Q: What does PBEsol give for monoclinic Ti3RhCo2Ir6 (space group P2/m, no. 10)?
A: The enthalpy of formation is -0.6 eV atom⁻¹.